DFT results

1. Nb5C4N (space group C2/m): r²SCAN energy above the convex hull of competing phases 32 meV/atom, density of states at the Fermi energy 0.38 per eV per atom
2. LaAg4Cd7 (space group I41/a, #88): GGA-PBEsol modulus of rigidity 18 GPa, Young's modulus 49 GPa
3. aluminum arsenate (AlAsO4) (space group I41md, #109), temperature: 300, grain: 20, mass of: Al, mass: 74.9: Boltzmann equation in r²SCAN, with Al's mass set to 74.9 coherence fraction κ_C/(κ_P + κ_C) at room temperature from r2SCAN BTE calculations with one element's mass modified 2.06 %, four-phonon contribution to the total scattering rate of heat-carrying phonons at room temperature with one element's mass modified (BTE, r2SCAN) 2.8 %, mean free path above which phonons carry half of the heat at room temperature (Boltzmann transport equation, r²SCAN, altered mass for one element) 74.8 nm, lattice thermal conductivity along the a axis at room temperature from the Boltzmann transport equation in r2SCAN with the atomic mass of one element changed 26.96 W/(m K), b-axis lattice thermal conductivity at room temperature (BTE, r2SCAN) with the atomic mass of one element changed 26.96 W/(m K), κ_L along c at room temperature (r2SCAN BTE, mass of one atomic species changed) 35.61 W/(m K)
4. TiSn3O8 (space group Pc, #7), carriers: electrons: HSE smallest HSE06 direct gap between the first and second conduction bands near the band edge (up to 5 eV) 0.64 eV
5. andalusite (Al2SiO5), temperature: 300, mass of: O, mass: 4.0: Boltzmann equation in r²SCAN, with O's mass set to 4 r2SCAN Boltzmann-transport lattice thermal conductivity κ_lat at room temperature, averaged over x, y and z, with the mass of one element artificially changed 20.45 W/(m K), largest principal value of the r2SCAN BTE lattice thermal conductivity tensor at room temperature with the mass of one element artificially altered 25.54 W/(m K), minimum over directions of the lattice thermal conductivity κ_l at room temperature from r2SCAN Boltzmann transport with mass substitution on one element 14.24 W/(m K), κ_L,max/κ_L,min at room temperature (r²SCAN, BTE, mass of one element modified) 1.79, isotopically pure average lattice thermal conductivity at room temperature (r2SCAN, BTE, one element's mass changed) 20.55 W/(m K), mean fractional linewidth ⟨Γ/ω⟩ at room temperature from the phonon BTE (r2SCAN, one element assigned a different mass) 1.60 %
6. Cs3NiO3 (space group P-1), temperature: 300: Boltzmann equation in r²SCAN+U (remark: without scattering by spins) average κ_lat (r2SCAN+U, 300 K) 0.66 W/(m K), κ_lat along the lowest-conductivity axis (T = 300 K, BTE, r²SCAN+U) 0.58 W/(m K), ratio of κ_ph along the most conductive direction to that along the least conductive (300 K, Boltzmann equation, r²SCAN+U) 1.32
7. Bi2SnS4 (space group Pnma, #62): r²SCAN density ρ 5.84 g/cc, energy above the convex hull of competing phases 30 meV/atom, cohesive energy (E_coh) 3.22 eV atom⁻¹
8. GaAl4As5 (11-23) (space group R3m, #160): r²SCAN+rVV10 surface energy σ 1.06 J/m^2
9. NaTa3N5 (001) (space group Cmcm, #63): r²SCAN surface energy σ 1.30 J/m^2
10. diselenium pentoxide (Se2O5) (space group P21/c, #14): the Bethe-Salpeter equation (on r²SCAN's bands) BSE binding energy of the lowest singlet exciton 1.188 eV, singlet–triplet energy gap ΔE_ST 537.8 meV, lowest bright exciton oscillator strength for optimally polarised light 2.3 per nm³, total oscillator strength of the lowest bright exciton 0.77 per nm³, splitting between the lowest singlet and the first non-dark singlet 0.000 meV, splitting between the lowest singlet and the lowest bright exciton 0.000 meV
11. Ti4N3Cl2 (space group P-3m1): vdW-DF3-opt2 E_f -1.88 eV atom⁻¹
12. Zn2SbAs (space group P212121), (010) surface: r²SCAN+rVV10 surface energy σ 0.60 J/m^2
13. TbScSe2 (space group R-3m, #166): isotropic Eliashberg theory in r²SCAN isotropic Migdal–Eliashberg critical temperature 5.8 K
14. Ag2BeSiS4 (space group I-42m), temperature: 300: HSE directionally averaged lattice thermal conductivity κ_L of the isotopically pure crystal at room temperature from the HSE06 phonon BTE 2.58 W/(m K), HSE06-BTE ratio of four-phonon to total scattering for heat-conducting modes at room temperature 22.8 %, HSE06 BTE mean free path Λ_50 at 50% thermal conductivity accumulation at room temperature 9.1 nm
15. orthorhombic palladium diselenide: Meep, on r²SCAN with the gap of HSE06 wire-grid PER at 248 nm 27.1 dB, WGP transmittance at 248 nm 45 %
16. Rb10Pt9S14 (space group R3m, #160): r²SCAN compression modulus 23 GPa
17. beta-chromium phosphate, temperature: 300, grain: 20: Boltzmann equation in r²SCAN+U mean fractional linewidth ⟨Γ/ω⟩ at room temperature from the r2SCAN+U phonon Boltzmann equation 0.66 %, κ_C/(κ_P + κ_C) at room temperature (r2SCAN+U phonon BTE) 0.70 %
18. Zn4Sn2SeS3Cl8 (space group P2/c, #13), gap: HSE06, wavelength: 589, thickness: 500: r²SCAN calculated E_P at the smallest direct gap 0.44 eV
19. Co2AlSi2 (space group P3m1, #156): r²SCAN total magnetic moment per atom 0.00 μB per atom
20. Ag2GaAlSe4 (space group I-4, #82): r²SCAN+rVV10 calculated E_g (direct) 1.30 eV
21. RuRh3In4 (space group Im-3m, #229), spin-orbit: if heavy: r²SCAN line resistivity at 8 nm linewidth and 300 K (square cross-section, r2SCAN with any spin-orbit coupling correction) 44.9 μΩ·cm
22. KCo2Sb2 (space group I4/mmm, #139): r²SCAN calculated electronic band gap 0.00 eV
23. Cs4Cu6O5 (space group P-62c, #190): r²SCAN+U average volume per atom 21.5 Å^3/atom
24. Mn5H2F8 (space group C2/m, #12): r²SCAN+U maximum zone-center phonon frequency without the nonanalytic correction 1113 cm^-1